Calculated properties

tetragonal ordered Hf<sub>0.25</sub>Zr<sub>0.75</sub>O<sub>2</sub> in I-42m
functional: DFT (PBEsol)
E<sub>mix</sub> (ref. HfO<sub>2</sub> and ZrO<sub>2</sub>, both P42/nmc): 0.086 meV atom⁻¹